Simulation summary

dissociative ionization of gaseous Nb(CMe3)F₄ by electron impact, giving neutral NbF₄, the tert-butyl cation and 2 outgoing electrons / r²SCAN-D4//ωB97X-D3(BJ) (remark: not checked against measurements) / thermochemical threshold energy at 0 K 8.74 eV
amorphous GeS2, reaction Ge-S + H2S → Ge-SH + H-S of one molecule with one Ge-S bond, at one 2.42 Å bond picked for a low product, with the attacked Ge bonded to 2 S, and the leaving S to 2 Ge at an angle of 89° to the bond / r²SCAN+rVV10 (remark: this method missed its lab check on reaction energies; a learned potential made the glass; other bonds change too; the search may have missed a lower form) / free energy of reaction (each gas at 1 bar, 25 °C) 0.33 eV / free energy of reaction (each gas at 1 bar, 400 °C) 0.89 eV / free energy of reaction (each gas at 1 bar, 900 °C) 1.59 eV
amorphous In-Ga-Zn-O (In:Ga:Zn = 1:1:4), O atom (bonded to 1 Ga and 3 Zn; 3.09 Å from the defect) at an O vacancy (charge 0; the missing O was bonded to 4 Zn; nearest metals Zn at 1.6 Å, Zn at 1.9 Å, Zn at 1.9 Å, Zn at 3.0 Å and In at 3.6 Å) / DFT-r2SCAN (remark: not checked against measurements; a learned potential made the glass; with the core hole its sign may differ) / initial-state O 1s binding-energy shift (relative to its element's mean in the defect-free film) -0.05 eV / initial-state O 1s binding-energy shift (relative to the same atom without the defect) 0.02 eV
interstitial O in non-crystalline In-Ga oxide of metal ratio In:Ga = 1:5, at a site where it rests at charge 0 as a peroxide ion, with O bonded to Ga at 1.86 Å, Ga at 2.35 Å, and O bonded to Ga at 2.04 Å, Ga at 2.19 Å, In at 2.32 Å, Fermi level at the conduction band minimum, against ½O2 / DFT-r2SCAN (remark: a learned potential made the glass; not checked against measurements, and a related check on crystals missed; one site in one model; includes a lasting rearrangement of the glass) / formation energy (charge 0) 0.61 eV / formation energy (charge -2) -1.71 eV